Simulation summary

Cu4Zn5 (#139) / SevenNet-l3i5 (machine-learned potential) (remark: doubtful: it relaxed to a cell whose proportions differ from the given one's by over 8%) / shear modulus (VRH average): 20.08 GPa / polycrystalline Young's modulus (Hill): 56.93 GPa / c11: 137.9 GPa / c12: 97.36 GPa / c13: 107.3 GPa / c33: 141.3 GPa
(0001)-oriented GaAlP2 surface (#166), 12.9 Å film / r2SCAN / workfunction: 4.51 eV
GdTi7C8 (#123), far pair / r2SCAN / near-Fermi-level density of states (DOS, window half-width ≈ 0.4 eV): 0.199 states/eV per atom / spin polarization P close to the Fermi level: -0.35 % / total spin moment per cell: 13.84 Bohr magnetons / maximum local spin moment: 6.814 Bohr magnetons / pair binding energy (negative = bound): 0.049 eV
(100)-oriented BaSr2RhO5 surface (#71), 7.6 Å film / HSE06 / total magnetic moment per atom: 0.11 μB/atom
Rb2PdH4 (I4/mmm), (100) surface, 15.0 Å film / r2SCAN+rVV10 (remark: doubtful: it includes the strain energy of another functional's geometry) / E_surf: 0.29 J/m²
MgHgZn2Se4 (#121), Bi_Se, 1 in 16 / r2SCAN (remark: doubtful) / substitution energy E_sub: 2.75 eV
Ti4TaRu (C2/m) / r2SCAN / lattice parameter a: 9.527 Å / unit cell dimension b: 4.503 Å / lattice constant c: 5.531 Å / density: 8.048 g/cc / mean nearest-neighbor separation: 2.627 Å / conventional unit cell angle β: 124.6 deg
(10-10)-oriented Pt2PdTe6 surface (#162), 12.1 Å film / r2SCAN / workfunction: 4.91 eV
zircon-type lutetium orthovanadate (#141), W_Lu, 1 in 6 / r2SCAN (remark: doubtful) / maximum local spin moment: 0.902 Bohr magnetons
Ba2Al (I4/mmm), neutral Ba interstitial, 27-atom cell, Al-rich / HSE06 (remark: doubtful: it includes the strain energy of another functional's geometry) / defect formation energy: 1.43 eV
(0001)-oriented fcc gold surface, 9.8 Å film / r2SCAN / workfunction: 5.13 eV; vs expt.: Au (Fm-3m): work function = 5.31 eV (photoelectric)
YRh2Ga2, thin (100)-oriented layer, about 8 Å thick (on the ordered crystal's own axes), with Ge for the outermost Ga / WC / near-Fermi-level density of states (DOS, window half-width ≈ 0.2 eV): 0.655 states/eV per atom